Computed values

When Mg2Sc2Ti [I4/mmm] is calculated with LDA, the electronic density of states near the Fermi level (within about 0.2 eV) is 0.893 states/eV per atom.
When CaIrAl4Si2 [P4/mmm] (+2.4% shear strain between [100] and [001]) is calculated with HSE12, the electronic density of states near the Fermi level (within about 0.2 eV) is 0.127 states/eV per atom.
When cubic PuRh3 [Pm-3m, no. 221] is calculated with rVV10, the electronic density of states near the Fermi level (within about 0.2 eV) is 3.981 states/eV per atom and the mean Fermi speed is 1.142 10⁵ m/s.
When Ti2V2C3 [R3m] (at 12 GPa) is calculated with r2SCAN (remark: doubtful: the average over energy may be far from the value at the Fermi level itself, and can even change the other way), the electronic density of states near the Fermi level (within about 0.2 eV) is 0.400 states/eV per atom.
When hexagonal AgAu5 [P-62m, no. 189] is calculated with LDA (VWN), the electronic density of states near the Fermi level (within about 0.2 eV) is 0.298 states/eV per atom.
We ran PBEsol on tetragonal Fe8Hg [I4/mmm, no. 139] and found that its electronic density of states near the Fermi level (within about 0.2 eV) is 0.815 states/eV per atom, its spin polarization near E_F is -16.30 % and its largest atomic spin magnetic moment is 2.469 μ_B.
When tetragonal AsGa3N2 [I-4m2, no. 119] is calculated with r²SCAN-L, the electronic density of states near the Fermi level (within about 0.2 eV) is 0.089 states/eV per atom.
When cubic Co7Ni [Fm-3m, no. 225] is calculated with BEEF-vdW, the electronic density of states near the Fermi level (within about 0.2 eV) is 1.199 states/eV per atom, the spin polarization near E_F is -78.37 %, the shear modulus (VRH average) is 88.34 GPa, the Young's modulus (Voigt–Reuss–Hill average) is 231.4 GPa, the c11 is 259.8 GPa and the c12 is 174.1 GPa.
When AgCu2 [Cmcm] is calculated with HSE06, the electronic density of states near the Fermi level (within about 0.2 eV) is 0.239 states/eV per atom.
We ran N12 on tetragonal C3Hf3Mo2N2 [I4/mmm, no. 139] and found that its electronic density of states near the Fermi level (within about 0.2 eV) is 0.417 states/eV per atom.
When trigonal Hf2Se4Te2Zr [P-3m1, no. 164] ((0001) in-plane biaxial strain of +0.5%) is calculated with SCAN+rVV10, the electronic density of states near the Fermi level (within about 0.2 eV) is 0.132 states/eV per atom, the E_strain is 0.366 meV per atom and the average in-plane stress (σ_xx + σ_yy)/2 (tensile > 0) is 0.505 GPa.
When rhombohedral MnTe2 [R-3m, no. 166] (-2.4% biaxial (0001) strain at constant perpendicular cell length) is calculated with rMS-RPBEl, the electronic density of states near the Fermi level (within about 0.2 eV) is 0.485 states/eV per atom, the spin polarization near E_F is 40.01 % and the largest atomic spin magnetic moment is 3.266 μ_B. As measured, unstrained MnTe2 (pyrite, Pa-3) has an ordered moment of 5 μB (for Mn).
When Al2TaC2 [Immm] (at 4.5 GPa) is calculated with r2SCAN, the electronic density of states near the Fermi level (within about 0.2 eV) is 0.335 states/eV per atom.
When 1T-Se2Ti (under 0.5 GPa pressure) is calculated with r²SCAN+rVV10, the electronic density of states near the Fermi level (within about 0.2 eV) is 0.227 states/eV per atom and the mean Fermi speed is 3.246 10⁵ m/s.
When orthorhombic Co2NbRu4Ta [Pmm2, no. 25] is calculated with TM, the electronic density of states near the Fermi level (within about 0.2 eV) is 1.086 states/eV per atom.
When cubic AuSbSn [F-43m, no. 216] is calculated with MS2 (remark: doubtful), the electronic density of states near the Fermi level (within about 0.2 eV) is 0.332 states/eV per atom.
We ran r2SCAN on orthorhombic AuPd4 [Immm, no. 71] and found that its electronic density of states near the Fermi level (within about 0.2 eV) is 1.721 states/eV per atom and its E − E(I4/mmm) is -4.31 meV per atom.
We ran PBEsol+SOC on orthorhombic NiReS4 [Cmmm, no. 65] and found that its electronic density of states near the Fermi level (within about 0.2 eV) is 0.732 states/eV per atom.
When tetragonal Ru3V2 [I4/mmm, no. 139] is calculated with LDA, the electronic density of states near the Fermi level (within about 0.2 eV) is 0.860 states/eV per atom.
We ran optB88-vdW on orthorhombic AlO4W [Cmmm, no. 65] (+1.5% biaxial (001) strain at constant perpendicular cell length) and found that its electronic density of states near the Fermi level (within about 0.2 eV) is 0.210 states/eV per atom.
When monoclinic Ge2LaRu [P21/m, no. 11] is calculated with PBEsol+SOC, the electronic density of states near the Fermi level (within about 0.2 eV) is 0.408 states/eV per atom.
We ran PBEsol on monoclinic AgAl5Co2Ni2 [P2/m, no. 10] and found that its electronic density of states near the Fermi level (within about 0.2 eV) is 0.511 states/eV per atom.
When In7Te [Fm-3m] (+1.6% uniaxial strain along [111], other dimensions held) is calculated with HSE06 (remark: doubtful), the electronic density of states near the Fermi level (within about 0.2 eV) is 0.393 states/eV per atom.
When orthorhombic Au5Cr3 [Cmmm, no. 65] (under 4 GPa pressure) is calculated with r2SCAN (remark: not the ground state), the electronic density of states near the Fermi level (within about 0.2 eV) is 0.468 states/eV per atom, the spin polarization near E_F is 32.25 % and the largest atomic spin magnetic moment is 3.900 μ_B.